First-principles data

crystal; symmetry; method; remark; result
PbGeTeO6; P312; MACE-MPA-0 (machine-learned potential); -; "elastic constant C44 35.91 GPa; Poisson's ratio (Hill average) 0.290; longitudinal speed of sound in a polycrystal 4.920 km/s; transverse speed of sound in a polycrystal 2.677 km/s; elastic Debye temperature 366.3 K"
CdTl5Fe; Ama2; SevenNet-l3i5 (machine-learned potential); doubtful: it relaxed to a cell whose proportions differ from the given one's by over 8%; formation energy 0.3 eV per atom